hexagonal gallium nitride, magnesium on the gallium site next to a missing gallium atom, charge -1, spin 3/2, about C1 symmetry, nucleus: Ga with 4 N at 1.89 to 1.97 Å, 1.89 Å from the atom with the most spin by r2SCAN on HSE06 geometries => e²qQ/h for ⁶⁹Ga 14.5 MHz, atomic spin population (Voronoi partitioning) -0.005 electrons